DFT results

At the r2SCAN level, a He_i center in Na3VO4 (space group P-1) (remark: in a cell of 16 atoms) shows an E_bind (single He interstitial) of -0.18 eV and a ΔV_rel(He_i) of 32.0 Å3. According to r2SCAN, a He_i center in HfNb3O6 (space group R-3) (remark: in a cell of 20 atoms) has an E_bind (single He interstitial) of -0.01 eV and a ΔV_rel(He_i) of 0.2 Å3. According to r2SCAN, a He_i center in NiSi (space group P6/mmm) has an E_bind (single He interstitial) of -0.73 eV, a ΔV_rel(He_i) of 1.6 Å3 and a change in total magnetic moment of the cell on adding one He atom of 0.00 μ_B. According to r2SCAN, a He_i center in Zr9Ga2C6 (space group C2/m) has an E_bind (single He interstitial) of -1.09 eV, a ΔV_rel(He_i) of 5.7 Å3 and a change in total magnetic moment of the cell on adding one He atom of 0.00 μ_B. At the r2SCAN level, a He_i center in Mg2Hf3N (space group R3m) shows an E_bind (single He interstitial) of -1.91 eV, a ΔV_rel(He_i) of 6.5 Å3 and a change in total magnetic moment of the cell on adding one He atom of -1.44 μ_B. According to r2SCAN, a He_i center in 2H-NaTaS2 has an E_bind (single He interstitial) of -1.08 eV and a ΔV_rel(He_i) of 7.3 Å3. According to r2SCAN, a He_i center in ScAlSF4 (space group P4/mmm) has an E_bind (single He interstitial) of -0.25 eV, a ΔV_rel(He_i) of -10.9 Å3 and a change in total magnetic moment of the cell on adding one He atom of 0.00 μ_B. At the r2SCAN level, a He_i center in NaSc3Ga4Hf2N10 (space group R3m) shows an E_bind (single He interstitial) of -0.88 eV, a ΔV_rel(He_i) of 3.7 Å3 and a change in total magnetic moment of the cell on adding one He atom of 0.00 μ_B. At the r2SCAN level, interstitial He in Pa2Ni8CuSi (space group Pmmm) shows an E_bind (single He interstitial) of -2.02 eV, a ΔV_rel(He_i) of 4.9 Å3 and a change in total magnetic moment of the cell on adding one He atom of 0.00 μ_B. According to r2SCAN, interstitial He in TiO2 (space group P-1) has an E_bind (single He interstitial) of -0.60 eV, a ΔV_rel(He_i) of 9.5 Å3 and a change in total magnetic moment of the cell on adding one He atom of 0.00 μ_B. At the r2SCAN level, a He_i center in Sr3Pd3AlH12 (space group R-3m) shows an E_bind (single He interstitial) of -0.15 eV, a ΔV_rel(He_i) of 1.6 Å3 and a change in total magnetic moment of the cell on adding one He atom of 0.00 μ_B. According to r2SCAN, a He_i center in Th7Co4Ge2Si7 (space group Cmmm) has an E_bind (single He interstitial) of -1.23 eV, a ΔV_rel(He_i) of 5.2 Å3 and a change in total magnetic moment of the cell on adding one He atom of -0.03 μ_B.